DFT results

crystal & space group & method & result \\
\hline
YSBr & Pmmn, orthorhombic & r2SCAN with independent particles and HSE06's gap, at long wavelengths & independent-particle birefringence Δn in the long-wavelength limit 0.105; zero-frequency IPA refractive index n(0) 2.04 \\
Zn2GeSe2S2 & Fmm2, orthorhombic & r2SCAN with independent particles and HSE06's gap, at long wavelengths & independent-particle birefringence Δn in the long-wavelength limit 0.048; zero-frequency IPA refractive index n(0) 2.45 \\
NaGeNSe & Pca21, orthorhombic & r2SCAN+rVV10 with independent particles and HSE06's gap, at long wavelengths & independent-particle birefringence Δn in the long-wavelength limit 0.248; zero-frequency IPA refractive index n(0) 2.18 \\
KInZrBr6 & R3 & r2SCAN+rVV10 with independent particles and HSE06's gap, at long wavelengths & independent-particle birefringence Δn in the long-wavelength limit 0.048; zero-frequency IPA refractive index n(0) 2.08 \\
YLiS2 & R-3m, rhombohedral & r2SCAN with independent particles and HSE06's gap, at long wavelengths & independent-particle birefringence Δn in the long-wavelength limit 0.084; zero-frequency IPA refractive index n(0) 2.30 \\
MgCuF5 & C2/c, monoclinic & r2SCAN with independent particles and HSE06's gap, at long wavelengths & independent-particle birefringence Δn in the long-wavelength limit 0.391; zero-frequency IPA refractive index n(0) 1.67 \\
HgCu2Ba2O4 & C2/m, monoclinic & r2SCAN with independent particles and HSE06's gap, at long wavelengths & independent-particle birefringence Δn in the long-wavelength limit 0.113; zero-frequency IPA refractive index n(0) 2.08 \\
Sn2SbSF5 & Pm, monoclinic & r2SCAN with independent particles and HSE06's gap, at long wavelengths & independent-particle birefringence Δn in the long-wavelength limit 0.268; zero-frequency IPA refractive index n(0) 2.00 \\
TaCuLi2S4 & P-42m, tetragonal & r2SCAN with independent particles and HSE06's gap, at long wavelengths & independent-particle birefringence Δn in the long-wavelength limit 0.168; zero-frequency IPA refractive index n(0) 2.05 \\
CuNaS & P-6m2, hexagonal & r2SCAN+rVV10 with independent particles and HSE06's gap, at long wavelengths & independent-particle birefringence Δn in the long-wavelength limit 0.524; zero-frequency IPA refractive index n(0) 2.43 \\
NbTaO5 & I4/mmm, tetragonal & r2SCAN with independent particles and HSE06's gap, at long wavelengths & independent-particle birefringence Δn in the long-wavelength limit 0.004; zero-frequency IPA refractive index n(0) 2.10 \\
BaNa4P2 & R-3m, rhombohedral & r2SCAN+rVV10 with independent particles and HSE06's gap, at long wavelengths & independent-particle birefringence Δn in the long-wavelength limit 0.118; zero-frequency IPA refractive index n(0) 2.66 \\
Zn2Ba2As2O & P-6m2, hexagonal & r2SCAN with independent particles and r2SCAN's gap, at long wavelengths & independent-particle birefringence Δn in the long-wavelength limit 0.593; zero-frequency IPA refractive index n(0) 3.13 \\
Te2Se & C2 & r2SCAN with independent particles and G0W0's gap, at long wavelengths & independent-particle birefringence Δn in the long-wavelength limit 0.958; zero-frequency IPA refractive index n(0) 4.61 \\
Sb4O5 & P3m1, trigonal & r2SCAN with independent particles and HSE06's gap, at long wavelengths & independent-particle birefringence Δn in the long-wavelength limit 0.002; zero-frequency IPA refractive index n(0) 2.15 \\
ZnMg2BN3 & Pmmm, orthorhombic & r2SCAN+rVV10 with independent particles and HSE06's gap, at long wavelengths & independent-particle birefringence Δn in the long-wavelength limit 0.248; zero-frequency IPA refractive index n(0) 2.00 \\
potassium disulfide (K2S2) & P-62m, hexagonal & r2SCAN+rVV10 with independent particles and HSE06's gap, at long wavelengths & independent-particle birefringence Δn in the long-wavelength limit 0.258; zero-frequency IPA refractive index n(0) 1.79 \\
BaGe2Se5 & Fd-3m, cubic & r2SCAN+rVV10 with independent particles and HSE06's gap, at long wavelengths & independent-particle birefringence Δn in the long-wavelength limit 0.000 \\
CaKAs & P4/nmm, tetragonal & r2SCAN+rVV10 with independent particles and r2SCAN+rVV10's gap, at long wavelengths & independent-particle birefringence Δn in the long-wavelength limit 0.049; zero-frequency IPA refractive index n(0) 2.42 \\
CuKCO3 & P21/m, monoclinic & r2SCAN+rVV10 with independent particles and HSE06's gap, at long wavelengths & independent-particle birefringence Δn in the long-wavelength limit 0.250; zero-frequency IPA refractive index n(0) 1.79 \\
Ba2ZrSnO6 & Fm-3m & r2SCAN with independent particles and G0W0's gap, at long wavelengths & independent-particle birefringence Δn in the long-wavelength limit 0.000; zero-frequency IPA refractive index n(0) 1.95 \\
SnHgF6 & R-3, rhombohedral & r2SCAN with independent particles and HSE06's gap, at long wavelengths & independent-particle birefringence Δn in the long-wavelength limit 0.012; zero-frequency IPA refractive index n(0) 1.54 \\
Ruddlesden-Popper strontium orthotitanate & I4/mmm, tetragonal & r2SCAN with independent particles and HSE06's gap, at long wavelengths & independent-particle birefringence Δn in the long-wavelength limit 0.030; zero-frequency IPA refractive index n(0) 2.05 \\
Cs2SCl5 & P4/mmm, tetragonal & r2SCAN+rVV10 with independent particles and HSE06's gap, at long wavelengths & independent-particle birefringence Δn in the long-wavelength limit 0.456; zero-frequency IPA refractive index n(0) 2.18 \\